First-principles data

* Ac2LiHS3 (space group #71): r2SCAN hole effective mass along the b axis 0.38 m₀, hole effective mass along a 0.47 m₀
* GaTi4SbN2 (space group #187): r2SCAN magnetization M 0.1 μ_B/atom
* La2Cr3Si4 (space group P21/c): r2SCAN mean Bader basin volume V_Bader of La 23.2 Å³, mean Bader basin volume V_Bader of Cr 14.1 Å³, mean Bader basin volume V_Bader of Si 23.5 Å³
* Pt2RhRuLa8 (space group #10), 99Ru Mössbauer effect: r2SCAN Ru Mössbauer isomer shift with respect to ruthenium metal 0.41 mm/s, Ru quadrupole interaction eQV_zz 0.60 mm/s, Vzz(Ru) 7.69 ×10²¹ V/m², asymmetry parameter of the electric field gradient at Ru 1
* Zn3Co2Hf2 (space group #12): r2SCAN number of 5d electrons per hafnium atom in filled states 3.4, mean energy of the filled hafnium 5d states measured from the Fermi level -2.40 eV, number of 3d electrons per cobalt atom in filled states 7.9, mean energy of the filled cobalt 3d states measured from the Fermi level -2.24 eV, number of 3d electrons per zinc atom in filled states 9.9, mean energy of the filled zinc 3d states measured from the Fermi level -7.52 eV
* MgSr2AsP (space group #36): r2SCAN+rVV10 Pugh's ductility index (B/G) 1.58, compressional wave velocity 4.78 km/s, transverse acoustic velocity 2.80 km/s, average sound velocity 3.11 km/s, θ_Debye 307 K, κph,min 0.63 W/m-K
* Al4NiY (space group #51): r2SCAN number of 4d electrons per yttrium atom in filled states 2.4, mean energy of the filled yttrium 4d states measured from the Fermi level -2.54 eV, number of 3d electrons per nickel atom in filled states 8.9, mean energy of the filled nickel 3d states measured from the Fermi level -3.03 eV, number of 3p electrons per aluminum atom in filled states 2.2, mean energy of the filled aluminum 3p states measured from the Fermi level -3.97 eV
* GaMnGd3S7 (space group #173): r2SCAN electron effective mass 4.70 m₀
* VSnRbBr6 (space group #149): r2SCAN+U+rVV10 shifted to the HSE06 gap n(E ⊥ c) at 589 nm 1.77, refractive index at 589 nm for light polarized along c 1.98
* BiSn4Sb3 (space group #221): r2SCAN+rVV10 unscreened Drude plasma frequency ħω_p 8.50 eV, lowest plasmon frequency 4.99 eV, width of the transparent region above the plasmon frequency 0.00 eV, plasmonic quality factor −ε1/ε2 at 633 nm 1.8, solar absorptance of an opaque sample 14 %, luminous transmittance of a 10 nm thick film 14 %
* KVO2Cl (space group P21/m): HSE06 max. abs. magnetic moment per V atom (within atomic spheres) 0.71 μB
* Pd2Zr2P3 (space group #12): r2SCAN ħω_p 2.62 eV, root-mean-square Fermi velocity 4.13 ×10⁵ m/s, ρ0 × λ 31.6 ×10⁻¹⁶ Ω m², lowest Drude plasma frequency 2.29 eV, plasma frequency along the direction where it is highest 3.08 eV, best-axis ρλ 23.2 ×10⁻¹⁶ Ω m²
* Sc3Mg13 (space group Amm2): r2SCAN spectral extent of optical hyperbolicity 0.00 eV, average interband ε₂ between 800 and 2500 nm 57
* RhPtSn4 (space group P4/mmm): r2SCAN real part ε1 of the complex permittivity for 633 nm light 3.1, imaginary part of the relative permittivity at 633 nm 19
* UCa4K2Si4O16 (space group #2): r2SCAN elastic constant C44 43.2 GPa, elastic constant C55 20.9 GPa, elastic constant C66 46.9 GPa, elastic constant C14 -6.5 GPa, elastic constant C15 -0.2 GPa, elastic constant C16 -6.1 GPa
* FeOF (space group #14): r2SCAN+U electron effective mass along [101] 13 m₀, effective electron mass at 8° to the [10−1] direction 21 m₀
* YTlFr2Br6 (space group #225): r2SCAN+rVV10 mean Bader basin volume V_Bader of Fr 49.5 Å³, mean Bader basin volume V_Bader of Tl 29.2 Å³, mean Bader basin volume V_Bader of Y 14.4 Å³, mean Bader basin volume V_Bader of Br 43.5 Å³
* Ba8In2Bi (space group C2/m): r2SCAN Ba 5d contribution to N(EF) in states per eV per Ba atom 0.46, In 5s contribution to N(EF) in states per eV per In atom 0.023, In 5p contribution to N(EF) in states per eV per In atom 0.31, Bi 6s contribution to N(EF) in states per eV per Bi atom 0.016, Bi 6p contribution to N(EF) in states per eV per Bi atom 0.13
* Sc3Mg2Pd3 (space group Immm): r2SCAN R(450 nm) 32 %, R(550 nm) 53 %, R(633 nm) 65 %, R(650 nm) 67 %
* AlFe5Mn2 (space group #139): r2SCAN imaginary part of the dielectric constant due to interband transitions at 0.5 eV 58, imaginary part of the dielectric constant due to interband transitions at 0.75 eV 54, imaginary part of the dielectric constant due to interband transitions at 1 eV 45, imaginary part of the dielectric constant due to interband transitions at 1.25 eV 41, imaginary part of the dielectric constant due to interband transitions at 1.5 eV 36, imaginary part of the dielectric constant due to interband transitions at 2 eV 31
* Bi2Sc2Na2O (space group #139): r2SCAN electronic density of states at the Fermi level N(EF) 0.050 per eV per atom
* MgAg2GeS4 (space group #82): r2SCAN G 16.3 GPa, modulus of elasticity 44.9 GPa, Poisson coefficient 0.38, density 4.09 g/cm³, K 60.5 GPa, AU 0.75
* BaCu5In2 (space group Immm): r2SCAN Vzz(Ba) -6.47 ×10²¹ V/m², asymmetry parameter of the electric field gradient at Ba 0.71, modulus of the barium nuclear quadrupole coupling e²Qq/h 36.9 MHz, highest nuclear quadrupole resonance frequency of barium 20.0 MHz, Vzz(In) -14.3 ×10²¹ V/m², asymmetry parameter of the electric field gradient at In 0.03
* Y2Sc4Se9 (space group P-3c1): r2SCAN+rVV10 mean Bader basin volume V_Bader of Y 15.2 Å³, mean Bader basin volume V_Bader of Sc 10.9 Å³, mean Bader basin volume V_Bader of Se 34.2 Å³
* Ni6Cu2N (space group Fm-3m): r2SCAN V/N 10 A^3/atom
* Sn2Zn2Sb3P (space group #5): r2SCAN+rVV10 shifted to the HSE06 gap refractive index n at 17° from [100] (λ = 589 nm) 3.94, refractive index nb at 589 nm 4.18, n (λ = 589 nm, E at 43° to c) 4.58
* PaLi3I2Cl6 (space group #12): r2SCAN+rVV10 conduction-band density-of-states effective mass 26 m₀, electron effective density of states (Nc) at 300 K 3.2e+21 per cm³, energy difference between the first and second conduction bands 0.24 eV, valence-band hole effective mass 6.5 m₀, mdh* 7.8 m₀, effective DOS Nv (T = 300 K) 5.5e+20 per cm³
* Al6Fe6Sc (space group #71): r2SCAN μ_Sc -0.26 μB
* Ca6PdO8 (space group Fm-3m): HSE06 calculated E_gap 3.3 eV
* Al2Pt9V (space group #123): r2SCAN relative change in magnetic moment per unit volumetric strain, (dM/M)/(dV/V) 1.96, K 251 GPa
* Mg5LaP4 (space group #164): r2SCAN Vzz(La) -1.62 ×10²¹ V/m², asymmetry parameter of the electric field gradient at La 0.00, modulus of the lanthanum nuclear quadrupole coupling e²Qq/h 8.07 MHz, highest nuclear quadrupole resonance frequency of lanthanum 1.73 MHz
* FrZnCrF6 (space group Imma): r2SCAN+U conduction-band density-of-states effective mass 6.5 m₀, electron effective density of states (Nc) at 300 K 4.1e+20 per cm³, energy offset of the next same-spin conduction band 0.55 eV, valence-band hole effective mass 17 m₀, mdh* 13 m₀, effective DOS Nv (T = 300 K) 1.2e+21 per cm³